crystal	space group	case	method	result
SrZn2P2	P-3m1	carriers: both	a thermal average over PBEsol's bands (fitted to HSE06's)	m*_cond (electrons, HSE06 bands) 0.342 m_e
Al3Ge5Si2As2	P-4m2	-	PBEsol, quasi-harmonic to first order	αL (directional mean, 300 K, PBEsol) 4.2 ppm/K; PBEsol mean coefficient of linear thermal expansion (CLTE) between 300 and 1000 K 5.0 ppm/K; Grüneisen γ (PBEsol, 300 K) 0.53; αV BT (300 K, PBEsol) 0.88 MPa/K
RaMoO4	I41/a	temperature: 300	Boltzmann equation in PET-MAD, on a structure that the potential relaxed and DFT didn't	orientationally averaged κph at T = 300 K from the BTE with MLIP force constants 1.15 W m⁻¹ K⁻¹; phonon thermal conductivity in the direction of highest conductivity at 300 K from Boltzmann transport calculations with an ML potential 1.24 W m⁻¹ K⁻¹; lattice thermal conductivity along the least conductive direction at 300 K (BTE, machine-learned potential) 0.98 W m⁻¹ K⁻¹; ratio of maximum to minimum directional lattice thermal conductivity at 300 K from the Boltzmann transport equation with a machine learning interatomic potential 1.26; MLIP-BTE average κ_lat at 300 K with no isotope scattering 1.16 W m⁻¹ K⁻¹; average fractional linewidth Γ/ω at T = 300 K from the phonon BTE with an ML potential 5.4 %
Au3TaTe4	P-43m	-	DD-r²SCANH with spin-orbit coupling	calculated E_gap 1.7 eV